Computed values

## a Si dangling bond (backed by three N) near the interface of SiO2 on Si3N4 (model 2), 2.3 Å into the amorphous Si3N4 from interface 1
HSE06 results
remark: one site in one model; this method missed its lab check; includes rebonding
ε_vert(+1→0) − E_VBM(a-Si₃N₄): 3.54 eV
lattice relaxation energy following the vertical +1 → 0 transition: 2.15 eV
ε_vert(0→+1) − E_VBM(a-Si₃N₄): -0.23 eV
lattice relaxation energy following the vertical 0 → +1 transition: 1.62 eV
ΔQ = (Σ mi ΔR_i²)^½ between charge states +1 and 0: 3.9 amu^½ Å